Simulation summary

1. trigonal ordered VS0.5Te1.5 (P-3m1): r2SCAN meta-GGA net moment 0.33 μB per atom
2. antiperovskite Co3MgC: rVV10 net moment 0.22 μB per atom
3. cubic AgCr4NiS8 (F-43m): OFR2 (remark: doubtful) net moment 0.66 μB per atom
4. MnCo2Sn (P4/mmm): r2SCAN meta-GGA net moment 1.28 μB per atom [measured: MnCo2Sn (Fm-3m): saturation moment per atom = 1.27 μB]
5. hexagonal CdCo3Ge2 (P6/mmm): DFT-LDA net moment 0.06 μB per atom
6. rhombohedral BaCrF6 (R-3m), pressure: 4 GPa: DFT (PBEsol) net moment 0.25 μB per atom
7. cubic Co2GaGe (Fm-3m), +3% (001) biaxial strain: DFT (PBEsol) net moment 0.30 μB per atom
8. tetragonal MoFe2ScN (P4/mmm), at the lattice parameters of MoFe2GaN: r²SCAN+SOC net moment 0.82 μB per atom
9. MnIr3 (P4/mmm): HSE06 hybrid DFT (remark: not the ground state) net moment 0.00 μB per atom
10. VS2 (R-3m), -0.8% biaxial strain in the (0001) plane: PBEsol+SOC net moment 0.00 μB per atom
11. tetragonal MnZnSi (P4/nmm): DFT (PBEsol) (remark: not the ground state) net moment 0.55 μB per atom
12. rhombohedral TiVMo2O6 (R3): GAM net moment 0.41 μB per atom